Calculated properties

ZrTa3CrN5 (space group R3m, no. 160) was studied in r²SCAN, where its spin polarisation near the Fermi level equals 12.98 %. Within r2SCAN+rVV10, MoBr4 (space group C2/m, no. 12) is found to have a mean atomic volume of 27.2 Å3/atom.